{"formula": "ordered VSnS1.5Se2.5", "case": "neutral sulfur vacancy (site 2 of 3) in a sheet, supercell of 36 atoms", "xc": "r²SCAN", "remark": "doubtful: the cells may be in different spin or electronic states, so their differences needn't come from the stated change", "calculated gap between filled and empty levels [eV]": 0.000}